gas-phase reaction Sn(iPr)Cl3 → SnCl3 + iPr by PBE0-D3(BJ) → BDE at 298 K 247.7 kJ mol⁻¹, entropy of reaction, ΔS_rxn (T = 298 K, P = 1 bar) 190 J/(mol K)
gas-phase reaction Ag(hfac)(PF3) → Ag(hfac) + PF3, hfac: hexafluoroacetylacetonato by ωB97M(2)//PBE0-D3(BJ) (remark: not checked against measurements) → BDE at 298 K 102.2 kJ mol⁻¹